Computed values

TaSnPtS6, neutral sulfur vacancy (next to 1 Pt and 2 Sn) in a sheet, cell size N_atoms = 27
functional: GGA-PBEsol
near-Fermi-level density of states (DOS, window half-width ≈ 0.4 eV): 0.258 states/eV per atom

AgCdHgAlS4 (Ama2)
functional: r2SCAN+D3(BJ)
remark: doubtful: it includes the strain energy of another functional's geometry
mixing enthalpy with respect to Ama2 AgCd2AlS4 and Ama2 AgHg2AlS4: -3.272 meV/atom

KAgCl3 (C2/c), Rb substituting for K, 1 in 6
functional: r²SCAN
cell parameter a: 15.71 Å
b: 4.322 Å
cell length c: 9.863 Å
⟨d_NN⟩ (dopant site, 8-fold coordination): 3.375 Å
change in cell volume per atom: 0.924 %

Ba4Sr2Ca3 (C2/m)
functional: optB88-vdW
near-Fermi-level density of states (DOS, window half-width ≈ 0.2 eV): 1.429 states/eV per atom

Cr2Ta2C3 (C2/m), (110) surface, 8.6 Å film
functional: GGA-PBEsol
computed E_g: 0.00 eV

double perovskite Ca2MnWO6, neutral native oxygen interstitial, cell size N_atoms = 40
functional: r2SCAN0
remark: not the ground state
computed largest E_g near the Fermi energy: 2.406 eV
computed HOMO-LUMO energy gap ΔE_HL: 2.406 eV
net spin magnetization integrated over the cell: 18 Bohr magnetons
largest local spin magnetic moment μ_spin: 4.455 Bohr magnetons

Rh3CuAl2 (P4/mmm), Sn substituting for Al, 1 in 8
functional: rev-vdW-DF2
near-Fermi-level density of states (DOS, window half-width ≈ 0.4 eV): 0.521 states/eV per atom

ordered InP0.8Sb0.2 (Imm2)
functional: MACE-MPA-0 (machine-learned potential)
E_form: -0.19 eV per atom